Calculated properties

We ran SCAN+rVV10 on Fr2NaInF6(1 1 0) (Fm-3m, No. 225) (12.7 Å thick film) (remark: doubtful: it includes the strain energy of another functional's geometry) and found that its surface energy is 0.5 J/m2.

When NiAgCu3 (R3m, No. 160) is calculated with DFT (PBEsol), the compression modulus is 164 GPa.

We ran PET-OMat-S (machine-learned potential) on a Mo-for-Zr substitution (site 1 of 2) in ScHfZr6 (P-6m2, No. 187) (1 of 18 replaced) and found that its substitutional energy is 1.1 eV.

When V3Mo2Rh(1 1 0) (P4/mmm, No. 123) (4.3 Å thick film) is calculated with DFT-LDA (remark: doubtful: it includes the strain energy of another functional's geometry), the surface energy is 3.0 J/m2.

We ran r2SCAN+rVV10 on Hf3NbN4 (R-3m) and found that its average DOS within approximately ±0.2 eV of the Fermi level is 0.321 states/eV per atom.

We ran r2SCAN meta-GGA on a neutral Ni-on-Al antisite defect (6-fold site) in Ni6ZnAl8 (R-3, No. 148) (60-atom supercell) and found that its average DOS within approximately ±0.4 eV of the Fermi level is 0.378 states/eV per atom.

We ran HSE12 on a Pb-for-Sb substitution in Hf2GeSb (R3m, No. 160) (1 of 13 replaced) and found that its average DOS within approximately ±0.4 eV of the Fermi level is 0.394 states/eV per atom.

We ran r2SCAN meta-GGA on RbMoTeO6 (P312, No. 149) and found that its volume per atom is 17 Å3/atom.

We ran r2SCAN meta-GGA on the (001) surface of HfNb2Ge (Cmcm) (6.1 Å film) and found that its surface energy is 2.4 J/m2.

When MoWPt4Ni3 (Cm) is calculated with MACE-MPA-0 (machine-learned potential), the G_VRH is 107.4 GPa, the Young's modulus (Voigt–Reuss–Hill average) is 285.6 GPa, the maximum zone-centre phonon frequency ω_max of the modelled cell is 214.5 cm-1, the ΔE_mix vs. C2/m W2Pt4Ni3 and C2/m Mo2Pt4Ni3 is -1.610 meV atom⁻¹, the Poisson's ratio (Voigt–Reuss–Hill average) is 0.329 and the longitudinal wave velocity of the polycrystalline aggregate is 5.098 km/s.

We ran DFT (PBEsol) on a neutral Ir-on-Ge antisite defect (5-fold site) in IrGe2 (C2/m, No. 12) (36-atom supercell, Ge-rich conditions) and found that its formation enthalpy is 2.6 eV.

When a Ba-for-Sr substitution in Sr2PdGa10 (I4/mmm, No. 139) (1 of 4 replaced) is calculated with BEEF-vdW, the average DOS within approximately ±0.4 eV of the Fermi level is 0.303 states/eV per atom.

When Cr substituting for Pt (next to 5 Se and 1 Te) in Pt2Se3Te (C2/m) (1 in 12) is calculated with r2SCAN meta-GGA (remark: doubtful: it includes the strain energy of another functional's geometry), the substitutional energy is -0.8 eV.

When a Pb-for-Zr substitution (17-fold site) in Zr5Ga3O (P63/mcm, No. 193) (1 of 20 replaced) is calculated with SOGGA, the average DOS within approximately ±0.4 eV of the Fermi level is 0.623 states/eV per atom.

We ran DFT-LDA on CaCu2Bi2O4Se2 (I4/mmm, No. 139) and found that its average DOS within approximately ±0.4 eV of the Fermi level is 0.529 states/eV per atom.

When CaAuAs (P63mc, No. 186) is calculated with HISS (remark: doubtful: the k-points may have missed a band edge, or a crossing of bands), the theoretical minimum direct energy gap is 0.312 eV.

We ran MACE-MPA-0 (machine-learned potential) on Cu4ZrS4(0 0 1) (I-42m, No. 121) (16.0 Å thick film) and found that its surface energy is 0.3 J/m2.

When a Nb-for-Mg substitution in Mg2C (Fm-3m, No. 225) (1 of 32 replaced) is calculated with r2SCAN+D3(BJ) (remark: doubtful: the moment doesn't fit the electron count, so bands are partly filled on this k-mesh), the net spin magnetic moment per cell is 2.778 μ_B and the largest local spin magnetic moment μ_spin is 0.966 μ_B.

We ran DFT (PBEsol) on a neutral Pt-on-Ge antisite defect (7-fold site) in Y2PtAl6Ge4 (R-3m, No. 166) (52-atom supercell) and found that its average DOS within approximately ±0.4 eV of the Fermi level is 0.266 states/eV per atom.

We ran HSEsol on MgPd2As(0 0 1) (Pnma, No. 62) (5.6 Å thick film) and found that its average DOS within approximately ±0.2 eV of the Fermi level is 0.405 states/eV per atom.

We ran r2SCAN meta-GGA on Se substituting for P in InAl3N3P (P3m1) (1 in 4) and found that its average DOS within approximately ±0.4 eV of the Fermi level is 0.061 states/eV per atom.

We ran LDA+U on Fe2TiO5 (C2/c) and found that its largest local spin magnetic moment μ_spin is 4.061 μ_B.

When CaFe2SiP(1 0 0) (I4mm, No. 107) (5.8 Å thick film) is calculated with DFT (PBEsol), the E_vac − EF is 3.9 eV.

We ran r2SCAN meta-GGA on a Lu-for-Sc substitution (site 2 of 2) in Sc3S4 (Cmmm, No. 65) (1 of 12 replaced) and found that its average DOS within approximately ±0.4 eV of the Fermi level is 0.284 states/eV per atom.

When a Sb-for-Si substitution in LaAuZn2Si (C2, No. 5) (1 of 5 replaced) is calculated with SOGGA11 (remark: doubtful: it includes the strain energy of another functional's geometry), the substitutional energy is -0.4 eV.

When Ag3Cu2 (I4/mmm) is calculated with MACE-MPA-0 (machine-learned potential), the enthalpy of formation is 0.1 eV per atom.

We ran r2SCAN meta-GGA on a neutral missing Pd atom in Ba2Pd6AlB (C2/m, No. 12) (30-atom supercell) and found that its maximum displacement of a host atom from its unrelaxed position is 0.263 Å.

When NaFe2Sb2(1 0 0) (I4/mmm, No. 139) (5.2 Å thick film) is calculated with DFT (PBEsol), the surface energy is 0.9 J/m2.

When a (111)-oriented slab of CmPd3 (approx. 7 Å thick, with Pb on the outermost Cm sites) is calculated with HISS, the theoretical electronic band gap is 0.0 eV.

We ran DFT (PBEsol) on In3GaScAlP6 (C2) and found that its volume per atom is 24 Å3/atom.

We ran PET-MAD-S 1.6 (machine-learned potential) on La2NSeF (C2/m) (remark: without LO-TO splitting) and found that its highest Γ-point phonon frequency is 499 cm-1.

We ran B3PW91 on Al4GaB7P12 (P3m1, No. 156) (long dopant–dopant distance) and found that its theoretical largest spacing between adjacent energy levels near the Fermi level is 1.396 eV and its theoretical gap between the highest occupied and lowest unoccupied levels is 1.396 eV.